tetragonal CuAu2Zn3 [P4/mmm]
functional: r²SCAN
net moment: 0.00 μB per atom

LuCuO3 [Pnma]
functional: strained cells' stresses (r2SCAN+U)
longitudinal modulus, as AMSET was given it: 245 GPa

hexagonal Na3Ca4(PO4)3(TeO3) [P63]
functional: the Bethe-Salpeter equation (on r2SCAN's bands)
binding energy of the lowest singlet exciton by the Bethe-Salpeter equation: 1.468 eV
height of the lowest singlet exciton above the lowest triplet: 901.3 meV
best-polarised oscillator strength of the first bright exciton: 0.2 per nm³
total oscillator strength of the first bright exciton: 0.13 per nm³
separation of the lowest singlet from the first that isn't dark: 0.000 meV
height of the first bright exciton above the lowest singlet: 0.000 meV

orthorhombic CaTa2O4 [Cmm2]
functional: HSE
volume: 12.5 Å³ per atom